Calculated properties

lanthanum chromium rhenium oxide (LaCrReO₆) in P-31c, #163 | r2SCAN+U shifted to the HSE06 gap | no(589 nm) 2.46 | refractive index for 589 nm light polarised parallel to the c-axis 2.14
SrY₂Rh₉ intermetallic in R-3m, #166 | r2SCAN | imaginary part of the interband dielectric function at 0.5 eV 96 | imaginary part of the interband dielectric function at 0.75 eV 70 | imaginary part of the interband dielectric function at 1 eV 55 | imaginary part of the interband dielectric function at 1.25 eV 48 | imaginary part of the interband dielectric function at 1.5 eV 41 | imaginary part of the interband dielectric function at 2 eV 28
GaBrCl in C2/m, #12 | r2SCAN | r2SCAN gap without SOC 3.31 eV
TaVC2 in R-3m | r2SCAN | product of resistivity and electron mean free path along the least favourable axis 12.4 ×10⁻¹⁶ Ω m²
Tl₄V₂O₇ (thallium pyrovanadate) in P-3m1, #164 | r2SCAN | pressure derivative of the band gap -71.0 meV/GPa | calculated volume deformation potential of the band gap aV 2.60 eV | calculated volume deformation potential of the minimum direct band gap 2.60 eV | bulk modulus of elasticity 36.6 GPa
La₅Se₅S in C2/m, #12 | r2SCAN+rVV10 | shortest La–S bond length 2.93 Å | shortest La–Se bond length 2.94 Å
V₅Mn₃ intermetallic in P4/mmm, #123 | r2SCAN | unscreened intraband plasma energy 4.28 eV | minimum principal-axis bare plasma energy ħω_p,min 3.06 eV | lowest plasmon energy 10.30 eV | solar absorptance αs (opaque) 40 % | visible transmittance T_vis at a film thickness of 10 nm 17 % | energy width ΔE of the hyperbolic window 0.00 eV
Ca2P2Se6 in R-3 | r2SCAN+rVV10 | Vzz at the Ca nucleus 0.007 ×10²¹ V/m² | ηQ(Ca) 0.00 | modulus of the calcium nuclear quadrupole coupling e²Qq/h 0.0066 MHz | max. NQR freq. (Ca) 0.0014 MHz | Vzz at the P nucleus 0.058 ×10²¹ V/m² | ηQ(P) 0.00
SrPdGa intermetallic in P2₁/c, #14 | r2SCAN | V/N 23.8 Å³/atom
scandium sulfide (Sc₂S) in P4/nmm, #129 | r2SCAN | elastic shear modulus 50.1 GPa | Young's modulus of elasticity 124 GPa | Poisson ratio 0.24 | mass per unit volume 3.28 g/cm3 | bulk modulus of elasticity 76.8 GPa | elastic anisotropy index Aᵁ 0.68
ZnSc5S8 in F-43m | r2SCAN | Zn 3d PDOS at EF (states/eV/Zn atom) 0.003 | Sc 3d PDOS at EF (states/eV/Sc atom) 0.68 | S 3p PDOS at EF (states/eV/S atom) 0.033
potassium actinium plutonium telluride (K₂AcPuTe₄) in P2/m, #10 | r2SCAN+rVV10 | electron effective mass 15.00 m_0
Mg₅Ag₄Zn₂ intermetallic in P-1, #2 | r2SCAN | compression modulus 67 GPa
strontium platinum antimonide (Sr₃Pt₄Sb₄) in Immm, #71 | r2SCAN+rVV10 | mean net atomic charge of Sr from Bader analysis 1.46 e | mean net atomic charge of Pt from Bader analysis -1.14 e | mean net atomic charge of Sb from Bader analysis 0.05 e
yttrium palladium phosphide (Y₂Pd₃P) in Fmmm, #69 | r2SCAN | shortest Pd–P bond length 2.34 Å | shortest Y–Pd bond length 3.01 Å
MgCoNi intermetallic in Imma, #74 | r2SCAN | plasma frequency 5.71 eV | vF,rms 5.65 ×10⁵ m/s | ρ·λ 9.83 ×10⁻¹⁶ Ω m² | minimum unscreened plasma frequency 5.12 eV | maximum plasma frequency 6.12 eV | ρλ product along the best axis 7.26 ×10⁻¹⁶ Ω m²
RbAlF₄ (rubidium tetrafluoroaluminate) in P4/mmm, #123 | r2SCAN | Rb 4p electron count per atom (filled states) 6.0 | occupied Rb 4p band center relative to the valence band maximum -6.80 eV | Al 3p electron count per atom (filled states) 0.5 | occupied Al 3p band center relative to the valence band maximum -3.50 eV | F 2p electron count per atom (filled states) 5.7 | occupied F 2p band center relative to the valence band maximum -1.68 eV
ScCo₈ intermetallic in I4/mmm, #139 | r2SCAN | V/N 11.8 Å³/atom
C₂H₂Cl₂Cu₂N₃ in Pnna, #52 | r2SCAN+rVV10 | shortest C–H bond length 1.08 Å | shortest C–N bond length 1.32 Å | shortest Cu–N bond length 1.91 Å | shortest Cu–Cl bond length 2.22 Å
MgZrMoO6 in P42nm | r2SCAN | pressure derivative of the band gap 16.0 meV/GPa | calculated volume deformation potential of the band gap aV -2.79 eV | calculated volume deformation potential of the minimum direct band gap -2.79 eV | bulk modulus of elasticity 175 GPa
ordered TaRuSb₀.₅As₀.₅ in Pm, #6, 121Sb Mössbauer spectrum | r2SCAN | average isomer shift relative to InSb 3.14 mm/s
silver zirconium selenide (Ag₂ZrSe₃) in P1, #1 | r2SCAN | V/N 23.1 Å³/atom
SnHgAg₂TeSe₃ in Cm, #8 | r2SCAN+rVV10 | occupied Se 4p band centre relative to EF -3.09 eV
thulium lead carbide (Tm₃PbC) in Pm-3m, #221 | r2SCAN | density of states at the Fermi energy including spin-orbit interaction 0.44 per eV per atom
C₆H₁₀ClN₃ in C2/c, #15 | r2SCAN+rVV10 | VB1–VB2 splitting 0.00 eV
CeCuAl₃ intermetallic in I4mm, #107 | r2SCAN | Vzz at the Cu nucleus 0.64 ×10²¹ V/m² | ηQ(Cu) 0.02 | modulus of the copper nuclear quadrupole coupling e²Qq/h 3.42 MHz | max. NQR freq. (Cu) 1.71 MHz
cesium calcium fluoride (Cs₆CaF₈) in R-3, #148 | HSE06 | calculated band gap Eg 7.33 eV
sodium silver magnesium bromide (Na₃Ag₃MgBr₈) in R-3m, #166 | r2SCAN+rVV10 | ΔEf -1.22 eV atom⁻¹
HfNbMo₄ intermetallic in Cmmm, #65 | r2SCAN (remark: metallic, and in good metals electrons carry most of the heat) | bulk/shear modulus ratio 2.17 | speed of longitudinal sound waves 5.68 km/s | shear sound velocity 3.03 km/s | average speed of sound 3.39 km/s | Debye characteristic temperature 394 K | minimum phonon thermal conductivity 1.0 W/(m K)
sodium nickel gallium oxide (Na₃Ni₂GaO₆) in C2/m, #12 | r2SCAN+U | magnetic moment per atom 0.00 Bohr magnetons per atom
YScNi₄ intermetallic in F-43m, #216 | r2SCAN | Y 4d electron count per atom (filled states) 2.5 | occupied Y 4d band centre relative to EF -2.67 eV | Sc 3d electron count per atom (filled states) 1.9 | occupied Sc 3d band centre relative to EF -2.31 eV | Ni 3d electron count per atom (filled states) 8.9 | occupied Ni 3d band centre relative to EF -2.02 eV
MoDyO₄Cl in C2/m, #12 | r2SCAN | shortest Mo–O bond length 1.74 Å | shortest Dy–O bond length 2.28 Å | shortest Dy–Cl bond length 2.70 Å